Computed values

1. one tungsten atom incorporated on the niobium sublattice of NbSi2 at 0.7 Å below the silicon-terminated (10-12) face: rev-vdW-DF2 distance from W to the nearest Nb 3.12 Å